Computed values

- monoclinic Ag2 Au4 Li3 [C2/m]: PET-OMat-S (machine-learned potential) bulk modulus K 73 GPa
- orthorhombic La1 S1 Se2 Yb1 [Cmc2$_{1}$], +2.25% strain along the [010] axis, no transverse cell relaxation: HSE06 hybrid DFT (remark: 4f levels left out) calculated band gap E$_{g}$ 1.35 eV